DFT results

Interstitial W in zinc-blende GaAs [F-43m] (neutral) was studied in r2SCAN meta-GGA, where its nearest-neighbor W–Ga distance (4 Ga atoms) equals 2.56 Å, its longitudinal force constant Φ<sub>L</sub>(W–Ga) for the 4 Ga atoms nearest to W equals 5.5 eV/Å², its nearest-neighbor W–As distance (6 As atoms) equals 2.87 Å and its longitudinal force constant Φ<sub>L</sub>(W–As) for the 6 As atoms nearest to W equals 2.6 eV/Å².